Calculated properties

Crystal & Space group & Theory & Remark & Energy relative to the composition-weighted average of AgInO₂ and AgInS₂ in their R3̄m forms [meV/atom] \\
\hline
Ag₂In₂SO₃ & Pm & r²SCAN & doubtful: the cell and its end members may not have kept one structure & 89.56 \\